TiPtSi₂ [P2₁/m, #11], (010) surface, 5.6 Å thick layer by PBEsol → mean nearest-neighbour distance 2.452 Å, z_max − z_min of the slab's atomic positions 4.008 Å, minimum distance between any two atoms 2.352 Å
HfGe2, (001) film, about 9 Å thick, with Zr for the outermost Hf by LDA → mean nearest-neighbour distance 2.609 Å, thickness d from the bottommost to the topmost atom 7.655 Å, shortest interatomic distance between a substituted site and the remainder of the film 2.667 Å